* CaPdSb2O6 (R3, No. 146): HISS theoretical minimum direct band gap 2.715 eV
* K2PbSe2O8 (R-3m): HSE06+BSE binding energy Eb of the lowest-energy direct exciton 1.820 eV, energy of the lowest optically active exciton 3.919 eV, n at 589 nm including e–h interaction 1.907